When Sc2AsN in P4/mmm is calculated with r2SCAN-L (remark: doubtful: the cell and its end members may not have kept one structure), the ΔH_mix relative to ScN (Fm-3m) and ScAs (Fm-3m) is 558.6 meV/atom.